DFT results

Li2Cu5Be6 intermetallic (space group R-3m); r²SCAN; shear modulus: 63 GPa; Young's modulus: 158 GPa
Sc15Ti16N32 (scandium titanium nitride) (space group P-4m2); r²SCAN; shear modulus: 184 GPa; Young's modulus: 442 GPa